## SnSi4Ge4C (space group No. 8), (100) in-plane biaxial strain of +2.25%
hybrid DFT (HSE06) results
energy difference ΔE with respect to the unstrained lattice: 11.81 meV atom⁻¹
mean biaxial stress (tension positive): 4.090 GPa

## Mg2In2O5 (space group No. 194)
HSE12s results
theoretical VBM–CBM gap: 3.15 eV

## Ca2Ag7AuP4 (space group Pm)
hybrid DFT (HSE06) results
density of states within about 0.4 eV of the Fermi energy: 0.102 states/eV per atom

## HfCuIn (space group No. 189), (0001) in-plane biaxial strain of +1%
PET-OMat-S (machine-learned potential) results
energy difference ΔE with respect to the unstrained lattice: 1.911 meV atom⁻¹
mean biaxial stress (tension positive): 1.455 GPa

## RhSbS (space group No. 31), +0.75% axial strain in the [100] direction
MACE-MPA-0 (machine-learned potential) results
V/N: 19.6 Å3/atom

## SrNi2P2 (space group No. 139), (110) in-plane biaxial strain of +2.4%
DFT (r2SCAN) results
density of states within about 0.2 eV of the Fermi energy: 0.614 states/eV per atom
energy difference ΔE with respect to the unstrained lattice: 6.312 meV atom⁻¹
mean biaxial stress (tension positive): 2.538 GPa

## C8H32B6CrO2 (space group No. 14), at 1.5 gigapascals
rVV10 results
remark: not the ground state; doubtful: the cells may be in different spin or electronic states, so their differences needn't come from the stated change
theoretical VBM–CBM gap: 0.85 eV

## TaW3Se6Te2 (space group P-6m2)
rev-vdW-DF2 results
V/N: 21.9 Å3/atom